{"compound": "gas-phase ligand exchange between MoO2F2 and Zn(C2H5)2 to form MoO2(C2H5)F and Zn(C2H5)F", "method": "transition-state theory with Eckart tunneling on PBE0-D3(BJ)//ωB97X-D3(BJ)", "remark": "not checked against measurements; a lower saddle may exist; overstated, as the saddle lies below the reactants", "log₁₀[k∞(100 °C)/(cm³ molec⁻¹ s⁻¹)]": -14.7, "log₁₀[k∞(200 °C)/(cm³ molec⁻¹ s⁻¹)]": -14.9, "log₁₀[k∞(300 °C)/(cm³ molec⁻¹ s⁻¹)]": -14.9, "log₁₀[k∞(400 °C)/(cm³ molec⁻¹ s⁻¹)]": -15.0}
{"compound": "gas-phase silylation SiH(N(CH3)2)3 + SiH4 → CH3N(CH3)SiH(SiH3)N(CH3)CH3 + HN(CH3)2", "method": "transition-state theory with Eckart tunneling on ωB97M-V//ωB97X-D3(BJ)", "remark": "not checked against measurements", "log₁₀[k∞(100 °C)/(cm³ molec⁻¹ s⁻¹)]": -39.8, "log₁₀[k∞(200 °C)/(cm³ molec⁻¹ s⁻¹)]": -34.2, "log₁₀[k∞(300 °C)/(cm³ molec⁻¹ s⁻¹)]": -30.5, "log₁₀[k∞(400 °C)/(cm³ molec⁻¹ s⁻¹)]": -27.9}
{"compound": "the gas-phase abstraction ZrCl4 + SiCl3 → ZrCl3 + SiCl4", "method": "transition-state theory with Eckart tunneling on CCSD(T)//ωB97X-D3(BJ)", "remark": "not checked against measurements; its basis overbinds saddles with such heavy atoms, so the barrier is probably too low", "log₁₀[k∞(100 °C)/(cm³ molec⁻¹ s⁻¹)]": -18.8, "log₁₀[k∞(200 °C)/(cm³ molec⁻¹ s⁻¹)]": -18.0, "log₁₀[k∞(300 °C)/(cm³ molec⁻¹ s⁻¹)]": -17.4, "log₁₀[k∞(400 °C)/(cm³ molec⁻¹ s⁻¹)]": -17.0}
{"compound": "gas-phase abstraction Cu(acac)2 + CH3 → Cu(CH3C(O)CHC(CH2)O)(acac) + CH4", "system": "acac: acetylacetonate", "method": "transition-state theory with Eckart tunneling on ωB97M-V//ωB97X-D3(BJ)", "remark": "not checked against measurements", "log₁₀[k∞(100 °C)/(cm³ molec⁻¹ s⁻¹)]": -17.6, "log₁₀[k∞(200 °C)/(cm³ molec⁻¹ s⁻¹)]": -16.7, "log₁₀[k∞(300 °C)/(cm³ molec⁻¹ s⁻¹)]": -16.0, "log₁₀[k∞(400 °C)/(cm³ molec⁻¹ s⁻¹)]": -15.4}
{"compound": "gas-phase reaction HF + cyclo[OSiH2OSiH2OSiH2OSiH2] → HOSiH2OSiH2OSiH2OSiH2F", "system": "second reactant: a molecular model of a siloxane ring of four Si; surface modeled: silica", "method": "transition-state theory with Eckart tunneling on r2SCAN-D4//ωB97X-D3(BJ)", "remark": "not checked against measurements", "log₁₀[k∞(100 °C)/(cm³ molec⁻¹ s⁻¹)]": -21.7, "log₁₀[k∞(200 °C)/(cm³ molec⁻¹ s⁻¹)]": -19.9, "log₁₀[k∞(300 °C)/(cm³ molec⁻¹ s⁻¹)]": -18.6, "log₁₀[k∞(400 °C)/(cm³ molec⁻¹ s⁻¹)]": -17.7}
{"compound": "bimolecular oxidative-addition reaction between Ni(CO)3(g) and CH4(g) producing NiH(CH3)(CO)3(g)", "method": "transition-state theory with Eckart tunneling on ωB97M-V//ωB97X-D3(BJ)", "remark": "this method missed its lab check on rates; a far lower saddle may exist; may be far slower at low pressure", "log₁₀[k∞(100 °C)/(cm³ molec⁻¹ s⁻¹)]": -44.6, "log₁₀[k∞(200 °C)/(cm³ molec⁻¹ s⁻¹)]": -37.9, "log₁₀[k∞(300 °C)/(cm³ molec⁻¹ s⁻¹)]": -33.4, "log₁₀[k∞(400 °C)/(cm³ molec⁻¹ s⁻¹)]": -30.2}
{"compound": "gas-phase conversion of GeCl4 to GeCl3OCH3 via protonolysis by CH3OH with release of HCl", "method": "transition-state theory with Eckart tunneling on PBE0-D3(BJ)//ωB97X-D3(BJ)", "remark": "the same calculation in ωB97M-V missed its lab check on rates", "log₁₀[k∞(100 °C)/(cm³ molec⁻¹ s⁻¹)]": -23.2, "log₁₀[k∞(200 °C)/(cm³ molec⁻¹ s⁻¹)]": -21.2, "log₁₀[k∞(300 °C)/(cm³ molec⁻¹ s⁻¹)]": -19.9, "log₁₀[k∞(400 °C)/(cm³ molec⁻¹ s⁻¹)]": -19.0}
{"compound": "gas-phase reaction Si(CH3)3(NHSi(CH3)3) + SiF(OSiH3)3 → SiF(CH3)3 + Si(CH3)3(NHSi(OSiH3)3)", "system": "second reactant: a molecular model of a fluoride; surface modeled: silica", "method": "transition-state theory with Eckart tunneling on PBE0-D3(BJ)//ωB97X-D3(BJ)", "remark": "not checked against measurements; part of the path wasn't followed, so the barrier may be higher", "log₁₀[k∞(100 °C)/(cm³ molec⁻¹ s⁻¹)]": -32.4, "log₁₀[k∞(200 °C)/(cm³ molec⁻¹ s⁻¹)]": -29.5, "log₁₀[k∞(300 °C)/(cm³ molec⁻¹ s⁻¹)]": -27.5, "log₁₀[k∞(400 °C)/(cm³ molec⁻¹ s⁻¹)]": -26.1}
{"compound": "the gas-phase reaction Mo(CO)5 + Si(NH2)4 → MoH(NHSi(NH2)3)(CO)5", "system": "second reactant: a molecular model of an amino group; surface modeled: silicon nitride", "method": "transition-state theory with Eckart tunneling on ωB97M-V//ωB97X-D3(BJ)", "remark": "not checked against measurements; the pair has a much lower bound form, so the molecule may stay on the site instead", "log₁₀[k∞(100 °C)/(cm³ molec⁻¹ s⁻¹)]": -27.2, "log₁₀[k∞(200 °C)/(cm³ molec⁻¹ s⁻¹)]": -24.6, "log₁₀[k∞(300 °C)/(cm³ molec⁻¹ s⁻¹)]": -22.8, "log₁₀[k∞(400 °C)/(cm³ molec⁻¹ s⁻¹)]": -21.6}
{"compound": "the gas-phase abstraction Ru(EtCp)2 + H → Ru(cyclo[C(CH2CH2)CHCHCHCH])(EtCp) + H2", "method": "transition-state theory with Eckart tunneling on r2SCAN-D4//ωB97X-D3(BJ)", "remark": "not checked against measurements", "log₁₀[k∞(100 °C)/(cm³ molec⁻¹ s⁻¹)]": -12.0, "log₁₀[k∞(200 °C)/(cm³ molec⁻¹ s⁻¹)]": -11.7, "log₁₀[k∞(300 °C)/(cm³ molec⁻¹ s⁻¹)]": -11.5, "log₁₀[k∞(400 °C)/(cm³ molec⁻¹ s⁻¹)]": -11.3}
{"compound": "gas-phase ligand exchange Al(CH3CH(CH3)O)(CH3)2 + Si2H6 → AlH(CH3)2 + CH3CH(CH3)OSiH2SiH3", "method": "transition-state theory with Eckart tunneling on PBE0-D3(BJ)//ωB97X-D3(BJ)", "remark": "not checked against measurements; overstated, as the saddle lies below the reactants", "log₁₀[k∞(100 °C)/(cm³ molec⁻¹ s⁻¹)]": -18.0, "log₁₀[k∞(200 °C)/(cm³ molec⁻¹ s⁻¹)]": -16.3, "log₁₀[k∞(300 °C)/(cm³ molec⁻¹ s⁻¹)]": -15.8, "log₁₀[k∞(400 °C)/(cm³ molec⁻¹ s⁻¹)]": -15.7}
{"compound": "gas-phase ligand exchange Rh(C2H4)2Cp + Al(CH3)3 → Rh(C2H4)2(CH3) + Al(CH3)2Cp", "method": "transition-state theory with Eckart tunneling on PBE0-D3(BJ)//ωB97X-D3(BJ)", "remark": "not checked against measurements", "log₁₀[k∞(100 °C)/(cm³ molec⁻¹ s⁻¹)]": -27.9, "log₁₀[k∞(200 °C)/(cm³ molec⁻¹ s⁻¹)]": -25.5, "log₁₀[k∞(300 °C)/(cm³ molec⁻¹ s⁻¹)]": -23.8, "log₁₀[k∞(400 °C)/(cm³ molec⁻¹ s⁻¹)]": -22.7}